According to r²SCAN, orthorhombic In₃Zr₂Sc (Cmmm, #65) has a shear modulus of 52.0 GPa, a Young's modulus of 131 GPa, a Poisson ratio of 0.26, a density of 7.18 g/cm³, a hydrostatic bulk modulus of 89.2 GPa and a universal anisotropy index of 0.57. At the r2SCAN+U level, Ba3Fe2ScO9 (P-3m1) shows a shear modulus of 83.5 GPa, a Young's modulus of 208 GPa, a Poisson ratio of 0.24, a density of 6.14 g/cm³, a hydrostatic bulk modulus of 135 GPa and a universal anisotropy index of 0.24. At the r²SCAN level, orthorhombic Co₂CaSiC (Cmcm, #63) shows a shear modulus of 88.3 GPa, a Young's modulus of 221 GPa, a Poisson ratio of 0.25, a density of 5.09 g/cm³, a hydrostatic bulk modulus of 149 GPa and a universal anisotropy index of 0.27. According to r²SCAN, hexagonal VTa₃S₆ (P6₃22, #182) has a shear modulus of 79.3 GPa, a Young's modulus of 189 GPa, a Poisson ratio of 0.19, a density of 7.40 g/cm³, a hydrostatic bulk modulus of 100 GPa and a universal anisotropy index of 0.10. According to r²SCAN, orthorhombic InNi₂Sr (Pmma, #51) has a shear modulus of 31.5 GPa, a Young's modulus of 80.0 GPa, a Poisson ratio of 0.27, a density of 6.67 g/cm³, a hydrostatic bulk modulus of 55.4 GPa and a universal anisotropy index of 1.6. At the r2SCAN+rVV10 level, rhombohedral HfIn₃Y₃Se₈ (R-3m, #166) shows a shear modulus of 25.0 GPa, a Young's modulus of 61.2 GPa, a Poisson ratio of 0.23, a density of 5.47 g/cm³, a hydrostatic bulk modulus of 36.9 GPa and a universal anisotropy index of 0.53. According to r2SCAN+U, rhombohedral VTiO₃ (R-3, #148) has a shear modulus of 89.1 GPa, a Young's modulus of 231 GPa, a Poisson ratio of 0.30, a density of 4.65 g/cm³, a hydrostatic bulk modulus of 188 GPa and a universal anisotropy index of 0.28. At the r²SCAN level, rhombohedral RuSr₃LiO₆ (R-3c, #167) shows a shear modulus of 56.6 GPa, a Young's modulus of 144 GPa, a Poisson ratio of 0.27, a density of 5.21 g/cm³, a hydrostatic bulk modulus of 105 GPa and a universal anisotropy index of 0.19. According to r²SCAN, CaMg3Ag (Cmmm) has a shear modulus of 21.9 GPa, a Young's modulus of 55.5 GPa, a Poisson ratio of 0.27, a density of 2.99 g/cm³, a hydrostatic bulk modulus of 39.6 GPa and a universal anisotropy index of 1.4. At the r²SCAN level, orthorhombic Au₃La₂Ge (Pmm2, #25) shows a shear modulus of 26.8 GPa, a Young's modulus of 72.7 GPa, a Poisson ratio of 0.36, a density of 10.9 g/cm³, a hydrostatic bulk modulus of 77.4 GPa and a universal anisotropy index of 0.69. At the r²SCAN level, monoclinic TiRhPdSe₄ (Cm, #8) shows a shear modulus of 17.2 GPa, a Young's modulus of 48.4 GPa, a Poisson ratio of 0.40, a density of 7.02 g/cm³, a hydrostatic bulk modulus of 82.7 GPa and a universal anisotropy index of 24. According to r²SCAN, tetragonal Au₃AgBa₂As₄ (P-4m2, #115) has a shear modulus of 26.0 GPa, a Young's modulus of 69.8 GPa, a Poisson ratio of 0.34, a density of 9.09 g/cm³, a hydrostatic bulk modulus of 74.1 GPa and a universal anisotropy index of 0.41.